Cr₂Se₂ClI (space group Pmm2), 2D sheet, 1 ML
functional: revTPSS
remark: doubtful
electron affinity: 5.83 eV

SrSiAs2O8 (space group C2/m), (100) surface, 3.9 Å film
functional: HSE06
electron affinity: 5.46 eV

In₅As₄Sb(100) (space group Imm2), 8.7 Å slab
functional: HISS+SOC
electron affinity: 3.81 eV

TlLaSeTe(112̄0) (space group R3m), 11.2 Å slab
functional: HSE12s+SOC
electron affinity: 3.00 eV

VKCl₆(110) (space group F4̄3m), 17.0 Å slab
functional: HSE06
electron affinity: 6.17 eV

tetragonal potassium borohydride(001), 13.0 Å slab
functional: PBEsol+D3(BJ)
electron affinity: 0.69 eV

bismuth phosphate (BiPO₄) (space group Cmcm), (100) surface plane, 10.5 Å slab
functional: r2SCAN
electron affinity: 3.88 eV

SnAg₂Te₃(110) (space group Cmc2₁), 6.7 Å slab
functional: PBEsol
electron affinity: 4.49 eV

Hg₂SnCdSe₄(010) (space group Pmn2₁), 15.0 Å slab
functional: HSE06
electron affinity: 3.50 eV

rock-salt barium polonide(110), 7.5 Å slab
functional: r2SCAN
electron affinity: 2.57 eV

AlGa₄PSb₄(100) (space group Imm2), 4.2 Å slab
functional: HSE06
electron affinity: 3.94 eV

InAlPSb (space group P3m1), (11-20) surface, 6.4 Å film
functional: r2SCAN
electron affinity: 4.29 eV

Lu2TiO5 (space group Cmcm), (001) surface, 15.4 Å film
functional: HSE03
electron affinity: 1.11 eV

MgCd2Cl6 (space group C2/m), sheet, 3 layers
functional: LDA
electron affinity: 4.45 eV

CdZn2Se3 (space group Cc), (010) surface, 12.3 Å film
functional: r²SCAN+D4
electron affinity: 3.93 eV

Al₅P₂AsSb₂(100) (space group Imm2), 8.2 Å slab
functional: HISS+SOC
electron affinity: 4.02 eV

KAcSeTe (space group R3m), (11-20) surface, 7.0 Å film
functional: r2SCAN
electron affinity: 2.33 eV

Cs2HfCl4Br2 (space group C2/m), (100) surface, 6.4 Å film
functional: r²SCAN+SOC
electron affinity: 2.13 eV

Pb₇S₂Se₂Te₃(100) (space group P1̄), 8.9 Å slab
functional: HSE06
electron affinity: 3.94 eV

Sn₃S₄Se₂ (space group C2/m), 2D sheet, 2 layers thick
functional: rev-vdW-DF2
electron affinity: 5.51 eV

In₂GeTe(110) (space group I4̄2d), 9.0 Å slab
functional: r²SCAN+D3(BJ)-ATM+SOC
electron affinity: 3.79 eV

Sn₂HfS₃Se₃ (space group R3), 2D sheet, 3 layers thick
functional: rVV10
remark: doubtful
electron affinity: 5.80 eV

PbO2, (110) film, about 9 Å thick
functional: PBEsol
electron affinity: 6.49 eV

SnMgSr(100) (space group Pnma), 16.2 Å slab
functional: HSE06
electron affinity: 4.12 eV